Simulation summary

According to HISS, a C dangling bond (backed by three Si, a C adatom over a second-layer C) with added H near the interface of SiO2 on the polar faces of 4H-SiC (model 2) (0.4 Å into the amorphous SiO2 from interface 1, the Si face, (0001), of 4H-SiC against SiO2) (remark: one site in one model; a lower structure may be missing; the defect moves or rebonds away from this site; the same calculation in HSE06 missed its lab check) has a transition level above valence band of 4H-SiC (+2/0) of 1.07 eV.